Q: What does HSEsol give for monoclinic Sr2Ni2As2N(010) surface (C2/m) (9.9 Å thick film)?
A: The density of electronic states g(E) within roughly 0.2 eV on either side of the Fermi level is 0.315 states/eV per atom.

Task: estimate the hybrid DFT (HSE06) result for a neutral hafnium monovacancy (site 1 of 2) in tetragonal HfTaNbC3 (P4mm) (48-site supercell).
Answer: density of electronic states g(E) within roughly 0.4 eV on either side of the Fermi level 0.214 states/eV per atom

Q: What does hybrid DFT (HSE06) give for tetragonal ordered Hf0.5Zr0.5O2 (P4/nbm)?
A: The calculated band gap is 5.56 eV.

Q: What does rVV10 give for cobalt replacing arsenic (3-fold site) in monoclinic As2Se3 (arsenic(III) selenide) (C2/m) (site fraction 1/12)?
A: The substitution energy E_sub is 0.62 eV.

Task: estimate the DFT-PBEsol result for tetragonal IrCoNi2Al4(100) surface (I4mm) (6.0 Å thick film).
Answer: surface energy σ 2.03 J/m^2

Task: estimate the DFT (r2SCAN) result for Nb2CN (Imm2).
Answer: density of electronic states g(E) within roughly 0.2 eV on either side of the Fermi level 0.500 states/eV per atom and average electron speed at the Fermi level 3.519 10⁵ m/s

Q: What does DFT (r2SCAN) give for cobalt replacing platinum (site 4 of 4) in monoclinic La7RuPt4 (Cm) (site fraction 1/12)?
A: The density of electronic states g(E) within roughly 0.4 eV on either side of the Fermi level is 0.716 states/eV per atom.

Task: estimate the HISS result for the (10-10) surface of Zr3Ir2PdAl3 (P-62m) (6.2 Å film) (remark: doubtful: it includes the strain energy of another functional's geometry).
Answer: surface energy σ 2.39 J/m^2